Calculated properties

Compound & Space group & Functional & Formation energy [eV per atom] \\
\hline
monoclinic Sc$_5$RbS$_8$ & C2/m & DFT (r2SCAN) & -2.16 \\
BaCu2Sb2 & P4/nmm & DFT (r2SCAN) & -0.55 \\
Ca8Pd2Pt & Cm & DFT (r2SCAN) & -0.47 \\
Mg6Ir11B6 & Pmmm & DFT (r2SCAN) & -0.52 \\
orthorhombic Ni$_5$YB$_2$ & Immm & DFT (r2SCAN) & -0.43 \\
monoclinic C$_{16}$H$_{10}$N$_4$ & C2 & r2SCAN+rVV10 & 0.06 \\
hexagonal Zn$_6$ZrHf$_2$ & P6/mmm & DFT (r2SCAN) & -0.30 \\
monoclinic Pt$_4$Fe$_3$Ti$_2$ & C2/m & DFT (r2SCAN) & -0.61 \\
orthorhombic AuAg$_3$Mg & Cmcm & DFT (r2SCAN) & -0.21 \\
monoclinic ZnIrB & P2$_1$/m & DFT (r2SCAN) & -0.28 \\
Ba5Ag2In & I4/mcm & DFT (r2SCAN) & -0.30 \\
monoclinic Cu$_2$TlCs$_2$Cl$_6$ & C2/m & r2SCAN+U+rVV10 & -1.36 \\
Ta4W2Mo3 & P-3m1 & DFT (r2SCAN) & -0.15 \\
trigonal Cs$_3$YB$_2$O$_6$ & P$\bar{3}$m1 & DFT (r2SCAN) & -2.62 \\
CsAsH2 & Pmmn & r2SCAN+rVV10 & -0.32 \\
SrYRh4 & F-43m & DFT (r2SCAN) & -0.51 \\
tetragonal Co$_8$W & I4/mmm & DFT (r2SCAN) & 0.15 \\
monoclinic V$_2$LuK$_3$O$_8$ & P2$_1$/m & DFT (r2SCAN) & -2.80 \\
RbLiPuCl6 & P-31c & r2SCAN+rVV10 & -2.19 \\
rhombohedral Cr$_7$Mo & R$\bar{3}$m & DFT (r2SCAN) & 0.06 \\
orthorhombic TiCaN$_2$ & Pna2$_1$ & DFT (r2SCAN) & -1.63 \\
monoclinic In$_5$Se & C2/m & DFT (r2SCAN) & -0.17 \\
C2HN3PbS & Pbca & r2SCAN+rVV10 & -0.01 \\
monoclinic Zr$_2$NaK$_3$O$_6$ & C2/m & DFT (r2SCAN) & -2.75 \\
stannite MnCu$_2$GeSe$_4$ & - & DFT (r2SCAN) & -0.46 \\
monoclinic Ga$_7$Zn$_2$Mg$_2$ & C2/m & DFT (r2SCAN) & 0.03 \\
SrAu3Sc4O12 & Im-3 & DFT (r2SCAN) & -2.32 \\
tetragonal Ga$_2$AgPt$_9$ & P4/mmm & DFT (r2SCAN) & -0.28 \\
trigonal Ti$_4$CSb$_2$N & P$\bar{3}$m1 & DFT (r2SCAN) & -0.96 \\
Ba3Nb2O5S2 & I4/mmm & DFT (r2SCAN) & -2.76 \\
orthorhombic SrKAs & Pnma & r2SCAN+rVV10 & -1.01 \\
monoclinic Au$_2$Ca$_5$ & C2/c & DFT (r2SCAN) & -0.57 \\